Computed values

Formula, Space group, System, Functional, Remark, Result
CdGa4As4S, No. 160, -, DFT (r2SCAN), -, 298 K rms displacement ⟨u_c²⟩^(1/2) of cadmium atoms 0.108 Å; Cd RMS displacement ⊥ c at 298 K 0.127 Å; 298 K rms displacement ⟨u_c²⟩^(1/2) of gallium atoms 0.097 Å; Ga RMS displacement ⊥ c at 298 K 0.096 Å; 298 K rms displacement ⟨u_c²⟩^(1/2) of arsenic atoms 0.091 Å; As RMS displacement ⊥ c at 298 K 0.090 Å
Cu2FeInSe4, I-42m, -, DFT (r2SCAN), -, 298 K rms displacement ⟨u_c²⟩^(1/2) of selenium atoms 0.104 Å; Se RMS displacement ⊥ c at 298 K 0.107 Å
Sb3NS3, No. 176, -, r2SCAN+rVV10 shifted to the HSE06 gap, -, optical constant n at 589 nm 2.89
BaMg3(CO3)4, No. 155, "La substituting for Ba (LaBa), in the growth regime where the defect forms most readily", r2SCAN with HSE06 band edges, further charges may be stable, defect formation enthalpy with the Fermi energy at midgap 0.31 eV
RhPd4Au, C2/m, 197Au Mössbauer spectrum, DFT (r2SCAN), -, Au Mössbauer ΔEQ -0.13 mm/s; electric field gradient Vzz at Au -1.25 ×10²¹ V/m²; asymmetry parameter of the electric field gradient at Au 0.07
TiPtSi, No. 216, negative charge carriers (e⁻), HSE06+SOC, -, thermopower at 600 K for a doping level of 1e+18 cm⁻³ -639 μV/K; thermopower at 600 K for a doping level of 1e+19 cm⁻³ -442 μV/K; thermopower at 600 K for a doping level of 1e+20 cm⁻³ -254 μV/K; thermopower at 600 K for a doping level of 1e+21 cm⁻³ -130 μV/K
Sr2HgF6, Immm, -, DFT (r2SCAN), -, magnitude of e²qQ/h at the Hg site 10.4 MHz; highest zero-field quadrupole resonance frequency of the Hg nuclei 5.86 MHz
CuMg14AlO16, No. 47, -, r2SCAN+SOC, "The undoped crystal's own electrons and holes change the coefficient by 10 μV/K or more up to 10¹⁸ per cm³ at 900 K, and the second set's often at heavier doping and lower temperature too. Those values hang on the gap, and on giving electrons and holes the same relaxation time. r2SCAN usually makes a gap too narrow. HSE06 gives these bands a gap of 2.64 eV", S_undoped(600 K) with DOS scattering -1009 μV/K
Fe2Rh3, No. 164, -, r2SCAN+SOC, -, μ_orb of Fe (spins ∥ c) 0.059 Bohr magnetons; Fe orbital magnetic moment (spin quantization axis along a) 0.062 Bohr magnetons
Pt3In2, No. 194, -, r2SCAN+SOC, "The undoped crystal's own electrons and holes change the coefficient by 10 μV/K or more up to 10²¹ per cm³ at 300 K, up to 10²¹ at 600 K and up to 10²¹ at 900 K, and the second set's often at heavier doping and lower temperature too. Those values, of which some even have their sign reversed, hang on the overlap, and on giving electrons and holes the same relaxation time", Seebeck coefficient along a at zero doping and T = 300 K -4 μV/K; Seebeck coefficient along a at zero doping and T = 600 K -8 μV/K
Bi2Sn3Te2S4, No. 166, -, r2SCAN+SOC, "The undoped crystal's own electrons and holes change the coefficient by 10 μV/K or more up to 10¹⁹ per cm³ at 300 K, up to 10²⁰ at 600 K and up to 10²⁰ at 900 K, and the second set's often at heavier doping and lower temperature too. Those values hang on the gap, and on giving electrons and holes the same relaxation time. r2SCAN usually makes a gap too narrow. HSE06 gives these bands a gap of 0.12 eV", intrinsic c-axis conductivity normalised by the relaxation time τ at 300 K 0.70 ×10¹⁸ per Ω m s; intrinsic c-axis conductivity normalised by the relaxation time τ at 600 K 1.8 ×10¹⁸ per Ω m s; intrinsic c-axis conductivity normalised by the relaxation time τ at 900 K 3.1 ×10¹⁸ per Ω m s
Sr2Au6SnSi, No. 59, -, DFT (r2SCAN), -, asymmetry parameter of the electric field gradient at Si 0.80
Rh2Pt6Cu, No. 12, -, DFT (r2SCAN), -, stiffness constant D in the magnon dispersion E = Dq² 390 meV Å²; exchange stiffness parameter 3.9 pJ/m
SrAl2Se2S2, Cccm, -, r2SCAN+rVV10 and r2SCAN, -, electron effective mass including polaronic renormalisation 1.0 m_0
AuRhF6, R-3, 197Au Mössbauer spectrum, DFT (r2SCAN), -, Au Mössbauer ΔEQ -0.22 mm/s; electric field gradient Vzz at Au -2.08 ×10²¹ V/m²; asymmetry parameter of the electric field gradient at Au 0.00
Cd2SnO4, No. 55, -, r2SCAN+SOC, "The undoped crystal's own electrons and holes change the coefficient by 10 μV/K or more up to 10¹⁸ per cm³ at 900 K, and the second set's often at heavier doping and lower temperature too. Those values hang on the gap, and on giving electrons and holes the same relaxation time. r2SCAN usually makes a gap too narrow. HSE06 gives these bands a gap of 2.05 eV", undoped Seebeck coefficient at 600 K -793 μV/K
SrAcCrO4, No. 107, -, r2SCAN+SOC, -, magnetic anisotropy energy density -0.090 MJ/m³; magnetic anisotropy energy (MAE) -0.055 meV per magnetic atom
GeO2, Ama2, at 300 K, DFT (r2SCAN), -, percentage contribution of four-phonon processes to the scattering of heat-carrying phonons 10; Wigner coherence term as a percentage of total κL 3
rhombohedral BaTiO3(11-20)/BaSrTi2O6(100) [perovskite (110)] heterointerface, -, -, r2SCAN+rVV10 with HSE06 band edges, -, valence band discontinuity ΔEv (positive if higher in BaTiO3) -0.13 eV; conduction band discontinuity ΔEc (positive if higher in BaTiO3) 0.23 eV
Sb(0001)/CaF2(111) stack, -, -, r2SCAN+rVV10, -, vertical distance across the interface 2.98 Å
VCr2Mn, No. 139, -, DFT (r2SCAN), "may be wrong, to judge by measurements", Curie point 3140 K; mean-field transition temperature TMF 4200 K; Weiss temperature -6730 K; magnon bandwidth 968 meV
Hf2Ni3Rh3, Pmmm, -, r2SCAN+SOC, -, magnetic anisotropy energy density 0.15 MJ/m³; magnetic anisotropy energy (MAE) 0.026 meV per magnetic atom
ZnAlON, Pmc21, "F on O's site, in equilibrium with the phases into which the crystal would decompose", r2SCAN with HSE06 band edges, -, "defect formation energy ΔHD,q (q = +1, EF = EV) -1.11 eV"
NaFe(SO4)2, No. 12, 300 K, r2SCAN+U, -, median lifetime of heat-carrying phonons along the direction of highest thermal conductivity 1.5 ps